Computed values

MgCu in Pm-3m, no. 221 was studied in r2SCAN, where its mass density equals 4.81 g/cm³, its formation energy ΔEcp relative to the most competing phases equals 50 meV/atom, its cohesive energy per atom equals 2.86 eV per atom and its DOS at EF equals 0.28 per eV per atom. Bi2CoMnO6 in P2_1/c, no. 14 was studied in r2SCAN+U, where its mass density equals 8.82 g/cm³ and its formation energy ΔEcp relative to the most competing phases equals 29 meV/atom.